First-principles data

Task: estimate the r2SCAN molecular dynamics result for the recoil ejection of N from the surface of rearranged form of bare β-Si3N4(0001) (kick along the outward normal to the N atom, which has 3 N-Si bonds to the surface and lies 0.46 Å below the highest atom, 1.50 nm² cell at 0 K) (remark: not checked against measurements).
Answer: estimated final outward KE of ejected N following a recoil of 11.79 eV 0.22 eV and estimated final outward KE of ejected N following a recoil of 13.36 eV 2.35 eV

Task: estimate the r2SCAN molecular dynamics result for the recoil ejection of N from the surface of pristine AlN(10-10) (kick 50° from the outward normal at a random open azimuth to the N atom, which has 3 N-Al bonds to the surface and is outermost, 0.93 nm² cell at 0 K) (remark: not checked against measurements).
Answer: estimated final outward KE of ejected N following a recoil of 10.58 eV 0.16 eV, estimated final outward KE of ejected N following a recoil of 10.98 eV 0.48 eV, estimated final outward KE of ejected N following a recoil of 12.01 eV 1.24 eV and estimated final outward KE of ejected N following a recoil of 20.02 eV 5.71 eV

Task: estimate the r2SCAN molecular dynamics result for the recoil ejection of N from the surface of pristine GaN(10-10) (kick 25° from the outward normal at a random open azimuth to the N atom, which has 3 N-Ga bonds to the surface and is outermost, 0.99 nm² cell at 0 K) (remark: not checked against measurements).
Answer: estimated final outward KE of ejected N following a recoil of 8.838 eV 0.40 eV and estimated final outward KE of ejected N following a recoil of 10.98 eV 2.42 eV